{"compound": "hafnium zirconium nitride (Hf5ZrN6)", "space_group": "C2/m", "system": "Se_{N} (next to 5 Hf and 1 Zr), 8.33% Se substitution", "method": "PBEsol", "cell length a [angstrom]": 16.87, "unit-cell edge length b [angstrom]": 3.238, "c lattice constant [angstrom]": 5.608, "mean dopant-site bond length (CN = 6) [angstrom]": 2.512, "per-atom volume change ΔV/V0 [%]": 5.585}
{"compound": "SnPS3", "system": "Ga_{Sn} in a sheet, sublattice concentration 1/6", "method": "PBE", "cell length a [angstrom]": 6.649, "vertical height h between the lowest and highest atoms [angstrom]": 3.578, "mean dopant-site bond length (CN = 6) [angstrom]": 2.723, "areal strain based on area per atom [%]": -0.253}
{"compound": "Ta2TiC3", "space_group": "P-3m1", "system": "N substituting for C (next to 3 Ta and 3 Ti), 1 in 12", "method": "PBEsol", "cell length a [angstrom]": 3.108, "c lattice constant [angstrom]": 7.580, "mean dopant-site bond length (CN = 6) [angstrom]": 2.200, "per-atom volume change ΔV/V0 [%]": -0.405}
{"compound": "HfZrO4", "space_group": "I41/a", "method": "PBEsol", "cell length a [angstrom]": 5.054, "c lattice constant [angstrom]": 10.31, "ρ [g cm⁻³]": 8.421, "⟨dNN⟩ [angstrom]": 2.064}
{"compound": "L11 CuPt", "method": "r2SCAN", "cell length a [angstrom]": 2.724, "c lattice constant [angstrom]": 12.75, "measured": "a = 2.7, c = 12.9 Å (L1_1 (rhombohedral, ordered))"}
{"compound": "GeSi3O8", "space_group": "C2/m", "system": "Ag_{Si} (site 2 of 2), sublattice concentration 1/9", "method": "PBE", "cell length a [angstrom]": 8.770, "unit-cell edge length b [angstrom]": 5.575, "c lattice constant [angstrom]": 4.362, "mean dopant-site bond length (CN = 6) [angstrom]": 2.018, "per-atom volume change ΔV/V0 [%]": 4.230}
{"compound": "titanium tantalum silicide (TiTaSi4)", "space_group": "F222", "method": "PBEsol", "cell length a [angstrom]": 4.777, "unit-cell edge length b [angstrom]": 8.244, "c lattice constant [angstrom]": 8.571, "ρ [g cm⁻³]": 6.714, "⟨dNN⟩ [angstrom]": 2.532, "average distance from Ta to its 10 nearest neighbors [angstrom]": 2.682}
{"compound": "CrWS2Se2", "space_group": "P3m1", "method": "PBE+D3(BJ)", "cell length a [angstrom]": 3.161, "c lattice constant [angstrom]": 12.31}
{"compound": "WMoSe3Te", "space_group": "P3m1", "system": "Br substituting for Se (site 1 of 3), 1 in 12", "method": "PBE+D3(BJ)", "cell length a [angstrom]": 3.327, "c lattice constant [angstrom]": 13.01, "mean dopant-site bond length (CN = 3) [angstrom]": 2.633, "per-atom volume change ΔV/V0 [%]": -0.262}
{"compound": "B2 GaNi", "space_group": "Pm-3m", "method": "PBE", "cell length a [angstrom]": 2.918, "measured": "a = 2.89 Å (CsCl type)"}
{"compound": "intermetallic MoRuAl4", "space_group": "Cmmm", "system": "Pb_{Al} (next to 9 Al, 2 Mo and 3 Ru), sublattice concentration 1/24", "method": "PBE", "cell length a [angstrom]": 4.585, "unit-cell edge length b [angstrom]": 8.585, "c lattice constant [angstrom]": 4.590, "mean dopant-site bond length (CN = 14) [angstrom]": 2.967, "per-atom volume change ΔV/V0 [%]": 2.109}
{"compound": "tungsten molybdenum silicide (WMo2Si6)", "space_group": "C222", "method": "PBEsol", "cell length a [angstrom]": 4.579, "unit-cell edge length b [angstrom]": 7.925, "c lattice constant [angstrom]": 6.581}
{"compound": "TaNbC", "space_group": "P2/m", "method": "PBEsol", "cell length a [angstrom]": 4.937, "unit-cell edge length b [angstrom]": 3.102, "c lattice constant [angstrom]": 5.372}
{"compound": "indium aluminum nitride (InAl5N6)", "space_group": "P3m1", "system": "Si_{N} (site 6 of 6), sublattice concentration 1/24", "method": "PBEsol", "cell length a [angstrom]": 3.178, "c lattice constant [angstrom]": 15.79, "mean dopant-site bond length (CN = 4) [angstrom]": 2.360, "per-atom volume change ΔV/V0 [%]": 2.387}
{"compound": "hafnium titanium oxide (HfTiO4)", "space_group": "I-4m2", "method": "PBE", "cell length a [angstrom]": 3.911, "ρ [g cm⁻³]": 6.213, "⟨dNN⟩ [angstrom]": 1.997, "average distance from Hf to its 6 nearest neighbors [angstrom]": 2.071, "measured": "HfTiO4 (Pbcn): density = 7.21 g/cm³"}
{"compound": "GeSi2C2Sn", "space_group": "P3m1", "method": "r2SCAN", "cell length a [angstrom]": 3.500, "c lattice constant [angstrom]": 17.61}